Relaxed structures from a DFT study of Al at the coincidence interface of Ir(111) with β-Si3N4(0001)

They can include metastable forms and reference structures, such as a clean host or a free molecule. Learned potentials proposed many of the starting structures, and made any amorphous part.

A slab (AlIr125N96Si72), relaxed in r2SCAN with the first 67 atoms held:
294
Lattice="13.5935 0 0 -6.7967 11.7723 0 0 0 34.08" pbc="T T F"
N 4.512 0.007 15.265
N 11.263 1.143 15.309
N 2.021 1.412 15.267
N 6.974 1.462 15.267
Si 5.238 1.579 15.294
N 4.63 4.959 15.343
N 0.153 5.286 15.309
N 8.916 5.365 15.309
N -2.256 8.92 15.267
N 1.944 9.202 15.343
N 6.962 9.406 15.343
Si -1.286 10.365 15.294
Si -4.009 11.622 15.294
Si -1.24 2.526 15.41
Si 9.57 3.73 15.41
Si -1.59 5.539 15.41
Si 5.612 6.444 15.424
Si 2.74 7.608 15.424
Si 5.184 9.514 15.424
N 11.308 3.931 15.517
N 4.512 7.856 15.495
Si 10.638 0.276 16.682
Si 7.883 1.437 16.733
Si 1.588 2.211 16.733
N 4.718 2.366 16.71
N 2.419 3.825 16.675
Si 4.221 4.007 16.731
Si 1.216 5.178 16.682
Si 8.479 6.34 16.682
N 6.784 6.451 16.665
N 2.16 6.59 16.665
N -4.545 8.058 16.675
Si -2.731 8.146 16.733
Si 7.99 9.528 16.731
Si 1.325 10.032 16.731
N -0.345 10.422 16.71
N 4.593 10.525 16.665
N -4.431 10.778 16.71
N 2.068 11.683 16.675
N -0.155 2.509 16.801
N 9.012 2.798 16.801
N -2.118 6.487 16.801
Ir 4.514 1.592 18.641
Ir 10.074 1.666 18.585
Ir 0.295 3.995 18.585
Ir 9.963 6.134 18.585
Ir -3.658 10.989 18.641
Ir -0.913 10.986 18.641
Ir -0.835 1.588 18.661
Ir 8.554 3.848 18.661
Ir 7.115 6.255 18.73
Ir -0.98 6.359 18.661
Ir 1.825 6.401 18.73
Ir 4.596 10.91 18.73
Ir 11.308 3.931 18.84
Ir 3.032 3.961 18.783
Ir 5.827 3.951 18.783
Ir 8.624 8.521 18.783
Ir 0.473 8.669 18.783
Ir 7.236 10.947 18.783
Ir 1.879 11.084 18.783
Ir 1.815 1.53 18.889
Ir 7.179 1.582 18.889
Ir 4.49 6.31 18.857
Ir 3.184 8.647 18.857
Ir 5.862 8.61 18.857
Ir -2.255 8.682 18.889
N 4.025 0.992 6.327
N 10.782 4.417 6.289
N 4.168 8.632 6.404
Al 5.798 7.647 6.506
Si 6.268 5.329 6.601
N 1.271 1.249 6.737
N 6.839 1.751 6.743
N 5.07 4.109 6.723
Si 2.577 7.978 6.675
N -1.829 8.559 6.714
N 11.904 0.18 6.799
Si 2.688 0.259 6.807
N 8.045 5.149 6.767
N -0.01 5.362 6.752
N 1.324 9.19 6.77
N 6.675 9.306 6.824
Si 5.232 2.126 6.852
Si 9.315 4.035 6.857
Si -1.628 5.377 6.915
Si 5.134 10.051 6.941
Si -0.398 9.224 7.04
Si -0.379 1.178 7.077
N 9.005 7.89 7.907
N 9.014 0.1 7.966
Si 7.864 1.548 8.012
N 2.23 3.985 7.956
Si 1.116 5.43 7.98
N 2.266 6.865 8.036
Si -2.749 8.004 8.034
Si 7.941 9.339 8.029
N -4.547 10.79 8.004
Si 1.477 2.431 8.142
N 9.075 2.896 8.122
Si 4.026 4.037 8.149
Si 8.221 6.303 8.127
N 6.446 6.503 8.133
N -0.316 2.414 8.218
N -2.211 6.354 8.24
Si 1.503 10.289 8.197
Si 10.73 0.172 8.25
N -0.233 10.38 8.264
N 4.542 2.444 8.422
N 4.471 10.335 8.476
N 1.97 1.459 9.533
N 8.752 5.388 9.541
N -2.32 8.875 9.539
Si -4.068 11.608 9.542
N 11.262 1.093 9.613
N 6.997 1.464 9.581
Si -1.317 2.531 9.632
Si 9.528 3.769 9.586
N 11.291 3.964 9.569
N 4.484 4.99 9.561
N 0.22 5.422 9.553
Si -1.557 5.577 9.629
Si 5.489 6.422 9.598
Si 2.727 7.687 9.55
N 4.487 7.855 9.577
N 2.003 9.313 9.573
N 7 9.351 9.56
Si -1.313 10.334 9.601
N -2.324 11.754 9.571
Si 5.221 1.585 9.67
Si 5.21 9.448 9.712
Si 7.993 1.45 10.998
Si 1.503 2.321 11.004
N -0.273 2.499 11.033
N 9.029 2.907 11.018
N 2.237 3.933 10.977
Si 4.008 4.109 11.021
Si 1.203 5.385 10.99
Si 8.287 6.245 11.01
N 6.52 6.41 11.018
N 2.231 6.833 10.998
N 9.016 7.858 10.975
Si -2.808 8.037 10.995
Si 7.986 9.304 11.009
Si 1.496 10.149 11.033
N -0.274 10.311 11.019
N -4.589 10.755 10.975
N 2.236 11.77 10.994
Si 10.792 0.183 11.063
N 4.749 2.5 11.081
N -2.054 6.431 11.058
N 4.759 10.355 11.118
N 4.506 0.009 12.436
N 1.984 1.442 12.427
N 7.016 1.46 12.447
N 0.211 5.391 12.441
N 8.786 5.366 12.438
N -2.299 8.892 12.434
Si -4.057 11.598 12.432
N 11.312 1.058 12.471
Si 5.239 1.632 12.485
Si -1.252 2.506 12.499
Si 9.536 3.756 12.481
N 11.302 3.941 12.498
N 4.515 4.98 12.457
Si -1.557 5.561 12.496
Si 5.549 6.424 12.489
Si 2.744 7.665 12.474
N 4.509 7.859 12.499
N 1.997 9.277 12.46
N 7.001 9.306 12.463
Si 5.234 9.477 12.536
Si -1.256 10.338 12.457
Si 10.81 0.196 13.912
Si 8.012 1.446 13.883
Si 1.516 2.317 13.88
N -0.256 2.487 13.929
N 4.742 2.505 13.894
N 9.04 2.902 13.922
N 2.249 3.939 13.915
Si 4.028 4.125 13.911
Si 1.196 5.374 13.891
Si 8.315 6.226 13.896
N -2.044 6.416 13.933
N 6.556 6.423 13.91
N 2.248 6.799 13.905
N 9.031 7.852 13.92
Si -2.792 8.032 13.881
Si 7.99 9.306 13.909
Si 1.512 10.135 13.912
N -0.247 10.328 13.874
N 4.726 10.349 13.938
N -4.562 10.738 13.862
N 2.251 11.767 13.923
Ir 11.317 0.819 20.842
Ir 0.403 5.487 20.843
Ir 8.613 5.475 20.843
Ir 0.422 0.786 20.996
Ir 3.198 0.764 20.951
Ir 5.829 0.762 20.952
Ir 8.602 0.817 21.022
Ir -0.931 3.137 21.004
Ir 1.762 3.138 21.02
Ir 4.486 3.136 20.956
Ir 9.948 3.147 21.005
Ir 7.237 3.154 20.995
Ir -2.279 5.496 21.004
Ir 3.113 5.493 20.972
Ir 5.866 5.467 20.985
Ir -3.623 7.824 21.019
Ir -0.919 7.839 20.997
Ir 7.252 7.818 20.972
Ir 1.772 7.87 20.983
Ir 4.512 7.851 21.019
Ir -4.985 10.185 20.954
Ir 0.444 10.231 20.955
Ir 3.17 10.242 20.973
Ir 5.899 10.216 20.986
Ir -2.286 10.257 20.953
Ir 1.791 -0.001 23.195
Ir 4.513 0.003 23.217
Ir 7.231 0.009 23.179
Ir 0.423 2.35 23.202
Ir 3.149 2.353 23.18
Ir 5.869 2.362 23.196
Ir 8.591 2.371 23.204
Ir 11.303 2.352 23.188
Ir -0.917 4.709 23.185
Ir 1.794 4.721 23.189
Ir 4.5 4.707 23.186
Ir 7.222 4.723 23.196
Ir 9.948 4.72 23.185
Ir -2.273 7.059 23.203
Ir 0.449 7.068 23.196
Ir 3.142 7.075 23.193
Ir 5.87 7.053 23.193
Ir 8.583 7.061 23.19
Ir -3.638 9.418 23.178
Ir -0.92 9.42 23.195
Ir 1.795 9.435 23.186
Ir 4.526 9.425 23.194
Ir 7.243 9.413 23.186
Ir 3.159 11.771 23.189
Ir 5.867 11.762 23.195
Ir 1.792 1.569 25.412
Ir 4.506 1.571 25.39
Ir 7.228 1.578 25.413
Ir 9.953 1.58 25.393
Ir 12.666 1.571 25.403
Ir 0.428 3.928 25.391
Ir 3.143 3.926 25.394
Ir 5.871 3.93 25.4
Ir 8.59 3.932 25.403
Ir 11.309 3.928 25.404
Ir -0.92 6.28 25.403
Ir 1.789 6.281 25.404
Ir 4.511 6.282 25.403
Ir 7.236 6.278 25.404
Ir 9.953 6.277 25.393
Ir -2.279 8.637 25.412
Ir 0.436 8.636 25.401
Ir 3.154 8.639 25.401
Ir 5.875 8.635 25.402
Ir 8.598 8.629 25.395
Ir -3.638 10.987 25.39
Ir -0.924 10.998 25.39
Ir 1.798 11.001 25.395
Ir 4.514 10.997 25.404
Ir 7.23 10.99 25.4
Ir 0.437 0.784 27.582
Ir 3.157 0.786 27.575
Ir 5.87 0.785 27.576
Ir 8.591 0.794 27.574
Ir 11.305 0.786 27.574
Ir -0.928 3.145 27.576
Ir 1.788 3.138 27.573
Ir 4.514 3.145 27.56
Ir 7.229 3.143 27.579
Ir 9.954 3.145 27.577
Ir -2.283 5.491 27.577
Ir 0.439 5.494 27.576
Ir 3.15 5.498 27.569
Ir 5.872 5.493 27.576
Ir 8.592 5.501 27.576
Ir -3.637 7.849 27.573
Ir 7.232 7.847 27.569
Ir -0.926 7.854 27.579
Ir 1.79 7.851 27.575
Ir 4.513 7.852 27.576
Ir -5.006 10.205 27.56
Ir -2.284 10.209 27.577
Ir 0.438 10.204 27.559
Ir 3.155 10.208 27.569
Ir 5.876 10.209 27.575

A slab (Ir125N96Si72), relaxed in r2SCAN with the first 67 atoms held:
293
Lattice="13.5935 0 0 -6.7967 11.7723 0 0 0 34.08" pbc="T T F"
N 4.512 0.007 15.265
N 11.263 1.143 15.309
N 2.021 1.412 15.267
N 6.974 1.462 15.267
Si 5.238 1.579 15.294
N 4.63 4.959 15.343
N 0.153 5.286 15.309
N 8.916 5.365 15.309
N -2.256 8.92 15.267
N 1.944 9.202 15.343
N 6.962 9.406 15.343
Si -1.286 10.365 15.294
Si -4.009 11.622 15.294
Si -1.24 2.526 15.41
Si 9.57 3.73 15.41
Si -1.59 5.539 15.41
Si 5.612 6.444 15.424
Si 2.74 7.608 15.424
Si 5.184 9.514 15.424
N 11.308 3.931 15.517
N 4.512 7.856 15.495
Si 10.638 0.276 16.682
Si 7.883 1.437 16.733
Si 1.588 2.211 16.733
N 4.718 2.366 16.71
N 2.419 3.825 16.675
Si 4.221 4.007 16.731
Si 1.216 5.178 16.682
Si 8.479 6.34 16.682
N 6.784 6.451 16.665
N 2.16 6.59 16.665
N -4.545 8.058 16.675
Si -2.731 8.146 16.733
Si 7.99 9.528 16.731
Si 1.325 10.032 16.731
N -0.345 10.422 16.71
N 4.593 10.525 16.665
N -4.431 10.778 16.71
N 2.068 11.683 16.675
N -0.155 2.509 16.801
N 9.012 2.798 16.801
N -2.118 6.487 16.801
Ir 4.514 1.592 18.641
Ir 10.074 1.666 18.585
Ir 0.295 3.995 18.585
Ir 9.963 6.134 18.585
Ir -3.658 10.989 18.641
Ir -0.913 10.986 18.641
Ir -0.835 1.588 18.661
Ir 8.554 3.848 18.661
Ir 7.115 6.255 18.73
Ir -0.98 6.359 18.661
Ir 1.825 6.401 18.73
Ir 4.596 10.91 18.73
Ir 11.308 3.931 18.84
Ir 3.032 3.961 18.783
Ir 5.827 3.951 18.783
Ir 8.624 8.521 18.783
Ir 0.473 8.669 18.783
Ir 7.236 10.947 18.783
Ir 1.879 11.084 18.783
Ir 1.815 1.53 18.889
Ir 7.179 1.582 18.889
Ir 4.49 6.31 18.857
Ir 3.184 8.647 18.857
Ir 5.862 8.61 18.857
Ir -2.255 8.682 18.889
N 3.981 0.586 6.277
N 10.782 4.504 6.293
N 3.99 8.421 6.293
N 11.747 0.731 6.735
N 6.809 1.469 6.749
N 4.948 4.668 6.733
N -1.841 8.566 6.729
Si 2.531 0.165 6.838
N 1.267 1.309 6.768
N 8.067 5.227 6.778
N 0.011 5.398 6.758
N 1.276 9.142 6.77
N 6.808 9.316 6.753
Si 5.19 1.508 6.908
Si 9.332 4.085 6.854
Si -1.606 5.432 6.923
Si 2.54 8.001 6.854
Si 5.192 9.351 6.922
Si -0.427 1.394 7.075
Si 6.372 5.321 7.077
Si -0.419 9.229 7.066
N 9.07 0.075 7.966
Si 7.909 1.478 8.002
N 2.271 4.005 7.968
Si 1.11 5.406 8.012
N -4.524 7.925 7.968
Si 7.906 9.327 8.006
Si 10.861 0.182 8.071
N 9.014 2.926 8.085
Si 4.063 4.114 8.068
N 2.217 6.849 8.088
Si -2.732 8.028 8.066
N -4.585 10.778 8.068
Si 1.528 2.458 8.186
N 4.617 2.46 8.249
Si 8.327 6.378 8.195
Si 1.531 10.298 8.188
N -0.214 2.547 8.295
N -2.185 6.375 8.27
N 6.586 6.473 8.298
N 4.616 10.301 8.265
N -0.211 10.39 8.277
N 4.497 0.021 9.54
N 11.303 1.053 9.577
N 2.031 1.476 9.564
N 7.015 1.479 9.567
Si 5.24 1.64 9.62
Si -1.292 2.512 9.634
Si 9.539 3.759 9.579
N 11.293 3.942 9.574
N 4.504 4.984 9.576
N 0.214 5.406 9.579
N 8.826 5.395 9.576
Si -1.559 5.56 9.644
Si 5.506 6.439 9.634
Si 2.743 7.683 9.579
N 4.497 7.868 9.573
N -2.292 8.902 9.568
N 2.033 9.319 9.572
N 7.01 9.326 9.574
Si 5.238 9.485 9.642
Si -1.291 10.361 9.611
Si -4.056 11.61 9.556
N 9.038 0.008 10.998
Si 10.805 0.194 11.013
Si 8.001 1.452 10.991
Si 1.511 2.324 11.017
N 4.757 2.518 11.044
N 9.034 2.905 11.016
N 2.239 3.939 10.999
Si 4.008 4.128 11.014
Si 1.201 5.381 11.002
Si 8.305 6.242 11.028
N 2.234 6.831 11.016
N 9.032 7.858 10.998
Si -2.794 8.043 11.003
Si 7.991 9.3 11.001
Si 1.516 10.163 11.027
N -0.256 10.329 11.03
N -4.57 10.754 10.988
N -0.263 2.49 11.058
N -2.047 6.43 11.073
N 6.535 6.412 11.058
N 4.753 10.356 11.07
N 4.512 0.014 12.431
N 1.996 1.444 12.442
N 7.016 1.469 12.441
N -2.286 8.895 12.446
Si -4.051 11.599 12.435
N 11.311 1.053 12.459
Si 5.241 1.638 12.459
Si -1.249 2.496 12.5
Si 9.544 3.752 12.479
N 11.308 3.937 12.51
N 4.516 4.983 12.467
N 0.212 5.394 12.455
N 8.795 5.362 12.457
Si -1.556 5.559 12.502
Si 5.554 6.427 12.502
Si 2.75 7.668 12.48
N 4.511 7.862 12.504
N 2.003 9.282 12.462
N 7.003 9.316 12.461
Si 5.232 9.485 12.502
Si -1.246 10.344 12.457
Si 10.812 0.196 13.895
Si 8.012 1.449 13.876
Si 1.514 2.318 13.88
N -0.257 2.483 13.939
N 4.744 2.503 13.886
N 9.041 2.9 13.927
N 2.249 3.94 13.931
Si 4.029 4.122 13.906
Si 1.199 5.375 13.892
Si 8.316 6.228 13.897
N -2.045 6.417 13.942
N 6.558 6.425 13.926
N 2.25 6.801 13.914
N 9.031 7.854 13.93
Si -2.791 8.032 13.879
Si 7.988 9.31 13.901
Si 1.516 10.139 13.907
N -0.244 10.333 13.883
N 4.728 10.348 13.928
N -4.558 10.738 13.869
N 2.25 11.77 13.93
Ir 11.318 0.819 20.843
Ir 0.403 5.487 20.844
Ir 8.613 5.475 20.844
Ir 0.423 0.786 20.996
Ir 3.198 0.764 20.951
Ir 5.829 0.761 20.952
Ir 8.603 0.817 21.022
Ir -0.93 3.137 21.004
Ir 1.763 3.138 21.02
Ir 4.486 3.136 20.956
Ir 9.949 3.147 21.004
Ir 7.238 3.154 20.995
Ir -2.278 5.495 21.004
Ir 3.113 5.493 20.971
Ir 5.867 5.466 20.984
Ir -3.623 7.823 21.019
Ir -0.919 7.838 20.997
Ir 7.252 7.817 20.971
Ir 1.773 7.87 20.983
Ir 4.512 7.851 21.02
Ir -4.984 10.185 20.954
Ir 0.444 10.231 20.955
Ir 3.171 10.242 20.972
Ir 5.899 10.216 20.985
Ir -2.285 10.257 20.953
Ir 4.513 0.002 23.216
Ir 7.231 0.008 23.179
Ir 0.423 2.35 23.203
Ir 3.15 2.353 23.18
Ir 5.87 2.362 23.197
Ir 8.592 2.371 23.204
Ir 11.304 2.351 23.187
Ir -0.917 4.709 23.184
Ir 1.794 4.721 23.189
Ir 4.5 4.707 23.186
Ir 7.222 4.723 23.196
Ir 9.949 4.719 23.185
Ir -2.272 7.059 23.203
Ir 0.45 7.068 23.196
Ir 3.143 7.074 23.193
Ir 5.87 7.053 23.193
Ir 8.583 7.061 23.19
Ir -3.638 9.417 23.178
Ir -0.92 9.42 23.196
Ir 1.796 9.435 23.186
Ir 4.527 9.425 23.194
Ir 7.244 9.413 23.186
Ir -5.005 11.771 23.196
Ir 3.159 11.77 23.189
Ir 5.868 11.761 23.195
Ir 1.792 1.569 25.413
Ir 4.507 1.571 25.391
Ir 7.228 1.577 25.413
Ir 9.953 1.579 25.393
Ir 12.666 1.571 25.403
Ir 0.428 3.928 25.391
Ir 3.144 3.926 25.394
Ir 5.872 3.929 25.4
Ir 8.59 3.932 25.403
Ir 11.31 3.927 25.403
Ir -0.92 6.28 25.403
Ir 1.789 6.28 25.404
Ir 4.511 6.281 25.403
Ir 7.236 6.278 25.404
Ir 9.954 6.276 25.393
Ir -2.278 8.637 25.413
Ir 0.436 8.635 25.401
Ir 3.155 8.638 25.401
Ir 5.875 8.635 25.402
Ir 8.598 8.628 25.395
Ir -3.638 10.986 25.391
Ir -0.923 10.998 25.39
Ir 1.798 11.001 25.395
Ir 4.515 10.997 25.404
Ir 7.231 10.99 25.4
Ir 0.437 0.784 27.582
Ir 3.157 0.785 27.575
Ir 5.871 0.785 27.576
Ir 8.591 0.794 27.575
Ir 11.306 0.786 27.575
Ir -0.928 3.145 27.576
Ir 1.788 3.138 27.573
Ir 4.514 3.145 27.56
Ir 7.229 3.142 27.579
Ir 9.954 3.145 27.577
Ir -2.283 5.49 27.577
Ir 0.44 5.494 27.576
Ir 3.15 5.497 27.569
Ir 5.872 5.493 27.576
Ir 8.592 5.5 27.576
Ir -3.637 7.848 27.573
Ir 7.233 7.847 27.569
Ir -0.925 7.854 27.579
Ir 1.791 7.851 27.575
Ir 4.514 7.851 27.576
Ir -5.005 10.205 27.56
Ir -2.283 10.208 27.578
Ir 0.438 10.204 27.56
Ir 3.156 10.207 27.569
Ir 5.877 10.209 27.575

A slab (AlIr125N96Si72, net moment 1 μB), relaxed in r2SCAN with the first 67 atoms held:
294
Lattice="13.5935 0 0 -6.7967 11.7723 0 0 0 34.08" pbc="T T F"
N 4.512 0.007 15.265
N 11.263 1.143 15.309
N 2.021 1.412 15.267
N 6.974 1.462 15.267
Si 5.238 1.579 15.294
N 4.63 4.959 15.343
N 0.153 5.286 15.309
N 8.916 5.365 15.309
N -2.256 8.92 15.267
N 1.944 9.202 15.343
N 6.962 9.406 15.343
Si -1.286 10.365 15.294
Si -4.009 11.622 15.294
Si -1.24 2.526 15.41
Si 9.57 3.73 15.41
Si -1.59 5.539 15.41
Si 5.612 6.444 15.424
Si 2.74 7.608 15.424
Si 5.184 9.514 15.424
N 11.308 3.931 15.517
N 4.512 7.856 15.495
Si 10.638 0.276 16.682
Si 7.883 1.437 16.733
Si 1.588 2.211 16.733
N 4.718 2.366 16.71
N 2.419 3.825 16.675
Si 4.221 4.007 16.731
Si 1.216 5.178 16.682
Si 8.479 6.34 16.682
N 6.784 6.451 16.665
N 2.16 6.59 16.665
N -4.545 8.058 16.675
Si -2.731 8.146 16.733
Si 7.99 9.528 16.731
Si 1.325 10.032 16.731
N -0.345 10.422 16.71
N 4.593 10.525 16.665
N -4.431 10.778 16.71
N 2.068 11.683 16.675
N -0.155 2.509 16.801
N 9.012 2.798 16.801
N -2.118 6.487 16.801
Ir 4.514 1.592 18.641
Ir 10.074 1.666 18.585
Ir 0.295 3.995 18.585
Ir 9.963 6.134 18.585
Ir -3.658 10.989 18.641
Ir -0.913 10.986 18.641
Ir -0.835 1.588 18.661
Ir 8.554 3.848 18.661
Ir 7.115 6.255 18.73
Ir -0.98 6.359 18.661
Ir 1.825 6.401 18.73
Ir 4.596 10.91 18.73
Ir 11.308 3.931 18.84
Ir 3.032 3.961 18.783
Ir 5.827 3.951 18.783
Ir 8.624 8.521 18.783
Ir 0.473 8.669 18.783
Ir 7.236 10.947 18.783
Ir 1.879 11.084 18.783
Ir 1.815 1.53 18.889
Ir 7.179 1.582 18.889
Ir 4.49 6.31 18.857
Ir 3.184 8.647 18.857
Ir 5.862 8.61 18.857
Ir -2.255 8.682 18.889
N 4.022 0.999 6.336
N 10.779 4.415 6.295
N 4.175 8.642 6.386
Al 5.788 7.658 6.471
Si 6.265 5.337 6.607
Si 2.558 7.928 6.578
N 1.267 1.248 6.739
N 6.839 1.752 6.748
N 5.071 4.111 6.729
N -1.826 8.562 6.719
N 11.898 0.18 6.803
Si 2.685 0.26 6.807
N 8.043 5.15 6.769
N -0.013 5.348 6.763
N 1.327 9.19 6.774
N 6.677 9.308 6.825
Si 5.233 2.132 6.855
Si 9.31 4.035 6.857
Si -1.628 5.374 6.917
Si 5.118 10.03 6.941
Si -0.389 9.224 7.036
Si -0.384 1.173 7.079
N 9.006 7.89 7.912
N 9.014 0.098 7.972
Si 7.866 1.541 8.012
N 2.229 3.983 7.962
Si 1.125 5.443 7.98
N 2.262 6.866 8.038
Si -2.747 8.004 8.032
Si 7.937 9.338 8.025
N -4.547 10.791 8.008
Si 1.474 2.432 8.139
N 9.072 2.896 8.126
Si 4.023 4.039 8.149
Si 8.219 6.304 8.126
N 6.447 6.499 8.136
Si 10.731 0.169 8.247
N -0.318 2.41 8.222
N -2.213 6.353 8.243
Si 1.506 10.277 8.185
N -0.232 10.381 8.267
N 4.543 2.447 8.428
N 4.47 10.336 8.482
N 1.97 1.46 9.536
N 8.753 5.389 9.544
Si 2.72 7.685 9.53
N -2.321 8.875 9.543
Si -4.067 11.608 9.54
N 11.26 1.093 9.616
N 6.996 1.463 9.585
Si -1.319 2.53 9.631
Si 9.528 3.769 9.585
N 11.29 3.963 9.578
N 4.484 4.99 9.565
N 0.219 5.421 9.559
Si -1.554 5.576 9.628
Si 5.487 6.425 9.594
N 4.485 7.854 9.585
N 2.004 9.315 9.576
N 6.999 9.35 9.563
Si -1.311 10.333 9.597
N -2.324 11.754 9.579
Si 5.222 1.584 9.67
Si 5.206 9.445 9.71
Si 7.993 1.449 10.997
Si 1.503 2.322 11.001
N -0.274 2.498 11.037
N 9.028 2.907 11.022
N 2.237 3.934 10.986
Si 4.008 4.109 11.018
Si 1.204 5.389 10.987
Si 8.286 6.244 11.008
N 6.519 6.411 11.021
N 2.231 6.835 10.999
N 9.016 7.858 10.984
Si -2.808 8.037 10.992
Si 7.985 9.304 11.005
Si 1.496 10.148 11.026
N -0.274 10.312 11.023
N -4.589 10.755 10.978
N 2.236 11.771 11.005
Si 10.792 0.183 11.059
N 4.749 2.5 11.085
N -2.054 6.431 11.062
N 4.759 10.355 11.122
N 4.506 0.009 12.445
N 1.984 1.442 12.43
N 0.211 5.392 12.445
N 8.786 5.366 12.441
N -2.299 8.892 12.437
Si -4.057 11.598 12.429
N 11.312 1.058 12.474
N 7.015 1.461 12.451
Si 5.239 1.631 12.483
Si -1.252 2.506 12.497
Si 9.536 3.756 12.479
N 11.302 3.941 12.508
N 4.516 4.98 12.46
Si -1.556 5.561 12.494
Si 5.548 6.426 12.487
Si 2.743 7.664 12.467
N 4.509 7.859 12.508
N 1.996 9.278 12.462
N 7.001 9.306 12.466
Si 5.233 9.477 12.535
Si -1.256 10.338 12.454
Si 10.811 0.195 13.907
Si 8.013 1.447 13.879
Si 1.515 2.317 13.876
N -0.257 2.486 13.934
N 4.742 2.505 13.899
N 9.04 2.902 13.927
N 2.249 3.939 13.925
Si 4.028 4.124 13.906
Si 1.197 5.375 13.886
Si 8.314 6.227 13.891
N -2.044 6.416 13.938
N 6.555 6.423 13.915
N 2.248 6.8 13.909
N 9.031 7.852 13.929
Si -2.791 8.03 13.877
Si 7.991 9.307 13.905
Si 1.512 10.134 13.906
N -0.248 10.328 13.879
N 4.727 10.349 13.943
N -4.562 10.739 13.867
N 2.251 11.767 13.933
Ir 11.317 0.819 20.843
Ir 0.403 5.488 20.844
Ir 8.612 5.475 20.844
Ir 0.422 0.787 20.996
Ir 3.198 0.764 20.951
Ir 5.828 0.762 20.952
Ir 8.602 0.817 21.022
Ir -0.931 3.138 21.004
Ir 1.762 3.138 21.02
Ir 4.485 3.136 20.956
Ir 9.948 3.147 21.004
Ir 7.238 3.154 20.995
Ir -2.279 5.496 21.004
Ir 3.112 5.493 20.971
Ir 5.866 5.467 20.984
Ir -3.624 7.824 21.019
Ir -0.919 7.839 20.997
Ir 7.252 7.818 20.971
Ir 1.772 7.871 20.983
Ir 4.512 7.851 21.02
Ir -4.985 10.185 20.954
Ir 0.443 10.232 20.955
Ir 3.171 10.242 20.972
Ir 5.899 10.217 20.985
Ir -2.286 10.257 20.953
Ir 1.79 -0.001 23.196
Ir 4.512 0.003 23.216
Ir 7.23 0.009 23.179
Ir 9.955 -0.001 23.189
Ir 0.422 2.351 23.202
Ir 3.149 2.354 23.18
Ir 5.869 2.363 23.197
Ir 8.591 2.372 23.204
Ir 11.303 2.352 23.187
Ir -0.918 4.71 23.184
Ir 1.793 4.722 23.189
Ir 4.499 4.707 23.186
Ir 7.221 4.724 23.196
Ir 9.948 4.72 23.185
Ir -2.273 7.059 23.203
Ir 0.449 7.069 23.196
Ir 3.142 7.075 23.193
Ir 5.87 7.054 23.193
Ir 8.582 7.062 23.19
Ir -3.638 9.418 23.178
Ir -0.92 9.421 23.196
Ir 1.795 9.436 23.186
Ir 4.526 9.426 23.194
Ir 7.243 9.414 23.186
Ir 5.867 11.762 23.195
Ir 1.791 1.57 25.412
Ir 4.506 1.572 25.39
Ir 7.227 1.578 25.413
Ir 9.952 1.58 25.392
Ir 12.665 1.572 25.403
Ir 0.427 3.929 25.391
Ir 3.143 3.927 25.394
Ir 5.871 3.93 25.4
Ir 8.589 3.933 25.403
Ir 11.309 3.928 25.403
Ir -0.921 6.281 25.403
Ir 1.788 6.282 25.404
Ir 4.51 6.282 25.403
Ir 7.235 6.279 25.404
Ir 9.953 6.277 25.393
Ir -2.279 8.638 25.413
Ir 0.435 8.636 25.401
Ir 3.154 8.639 25.401
Ir 5.874 8.636 25.402
Ir 8.597 8.629 25.395
Ir -3.639 10.988 25.391
Ir -0.924 10.999 25.39
Ir 1.797 11.002 25.395
Ir 4.514 10.998 25.404
Ir 7.23 10.991 25.4
Ir 0.436 0.785 27.582
Ir 3.156 0.786 27.575
Ir 5.869 0.786 27.576
Ir 8.59 0.795 27.574
Ir 11.304 0.787 27.575
Ir -0.929 3.146 27.576
Ir 1.787 3.139 27.573
Ir 4.513 3.146 27.56
Ir 7.228 3.143 27.579
Ir 9.953 3.146 27.577
Ir -2.284 5.491 27.577
Ir 0.438 5.495 27.576
Ir 3.149 5.498 27.569
Ir 5.871 5.494 27.576
Ir 8.591 5.501 27.576
Ir -3.638 7.85 27.573
Ir 7.231 7.848 27.569
Ir -0.926 7.855 27.579
Ir 1.79 7.852 27.575
Ir 4.512 7.852 27.576
Ir -5.006 10.206 27.56
Ir -2.285 10.209 27.578
Ir 0.437 10.205 27.56
Ir 3.155 10.209 27.569
Ir 5.876 10.21 27.575
